{"formula": "GaSb", "sg": "F-43m, No. 216", "case": "uniaxial tension along [111] superimposed on a constant hydrostatic pressure of 8 GPa, other stress components relaxed, stress and strain relative to the hydrostatic state", "xc": "DFT (PBEsol)", "remark": "not checked against measurements", "ideal tensile strength (first maximum of the true stress) [GPa]": 14.8, "ε_eng at peak tensile stress [%]": 17.5}
{"formula": "CdS", "sg": "F-43m", "case": "in tension along [100], other stresses relaxed", "xc": "DFT (r2SCAN)", "remark": "this method missed its lab check; in r2SCAN an instability sets in before the peak", "ideal tensile strength (first maximum of the true stress) [GPa]": 24.3, "theoretical strength as a fraction of the modulus of elasticity E": 0.916}
{"formula": "GaAs", "sg": "F-43m, No. 216", "case": "ordered alloy with Te substituting for 1 of 8 As atoms, F-43m Ga8As7Te cell, zero net charge, [111] tensile loading, transverse and shear stresses relaxed", "xc": "HSE06 on r2SCAN geometries", "remark": "not checked against measurements; earlier instabilities weren't tested", "tensile σ_ideal (estimated at r2SCAN ε_peak) [GPa]": 10.2}
{"formula": "substitutional Ga at the Σ9 (221)[1-10] symmetric tilt grain boundary of fcc Al", "case": "0 K tensile test normal to the grain boundary with no lateral cell relaxation, one Ga atom for every 0.48 nm² of boundary, 80-site bicrystal model measuring 5.6 Å in its narrowest direction with a boundary every 14 Å", "xc": "DFT (r2SCAN)", "remark": "not checked against measurements; a rearranged structure's, as it gave way in part first, so it may depend much on the loading steps; usually a few % past an instability", "theoretical strength σth (maximum normal stress in tension) [GPa]": 9.1}
{"formula": "ScN", "sg": "Fm-3m, No. 225", "case": "under [111] uniaxial tensile stress", "xc": "HSE06 on r2SCAN geometries", "remark": "the same calculation in r2SCAN missed its lab check; in r2SCAN an instability sets in before the peak", "tensile σ_ideal (estimated at r2SCAN ε_peak) [GPa]": 98.8}
{"formula": "Mo", "sg": "Im-3m", "case": "ordered alloy with Mg on 1 of 16 Mo sites, neutral Mo15Mg cell of symmetry Pm-3m, in tension along [100], other stresses relaxed", "xc": "DFT (PBEsol)", "remark": "not checked against measurements; earlier instabilities weren't tested", "ideal tensile strength (first maximum of the true stress) [GPa]": 25.7, "ε_eng at peak tensile stress [%]": 12.5, "relative change in theoretical tensile strength σth vs. the pure host [%]": -14.5}
{"formula": "HfS2", "sg": "P-3m1", "case": "1T polytype, in tension along [0001], other stresses relaxed", "xc": "optB88-vdW", "remark": "the same calculation in r2SCAN+rVV10 missed its lab check", "ideal tensile strength (first maximum of the true stress) [GPa]": 1.66}
{"formula": "InAs", "sg": "F-43m", "case": "in tension along [211], other stresses relaxed", "xc": "DFT (PBEsol)", "remark": "the same calculation in r2SCAN missed its lab check", "ideal tensile strength (first maximum of the true stress) [GPa]": 10.2}